compound & symmetry & case & theory & remark & nearest-neighbour B–O distance, charge state +5 [Å] & off-center displacement of B (charge state +5) [Å] & nearest-neighbour B–O distance, charge state +3 [Å] & off-center displacement of B (charge state +3) [Å] & nearest-neighbour B–O distance, charge state +1 [Å] & off-center displacement of B (charge state +1) [Å] \\
\hline
Zn2SnO4 & P4122 & B on O's site, on the 8d site with 2 Zn + 2 Sn neighbours at a mean 2.11 Å & DD-RSH-CAM & this charge state isn't settled & 1.37 & 1.99 & 1.35 & 2.61 & 1.37 & 2.24 \\